Simulation summary

According to DFT (PBEsol), Mg₃CTe (Pm3̄m) has a volume of 17.7 Å3/atom.

According to hybrid DFT (HSE06), GaMoO₄F (P4/nmm) has a volume of 13.2 Å3/atom.

At the DFT (r2SCAN) level, Ba₄CoNi₃Ga₈ (Cm) shows a volume of 21.9 Å3/atom.

At the MACE-MPA-0 (machine-learned potential) level, PbSn₂SSe₂ (Fmmm) shows a volume of 27.6 Å3/atom.

According to r2SCAN+D3(BJ), LaBiO₂Br₂ (P4mm) has a volume of 20.9 Å3/atom.

According to CHGNet 0.3.0 (machine-learned potential), Sr2Ag2NiO2Se2 (I4/mmm) has a volume of 18.8 Å3/atom.

According to PET-OMat-S (machine-learned potential), Rh₂NiAl₄ (R3̄m) has a volume of 14.4 Å3/atom.

According to DFT (r2SCAN), Ni₃AuC (R3̄m) (remark: doubtful) has a volume of 11.1 Å3/atom.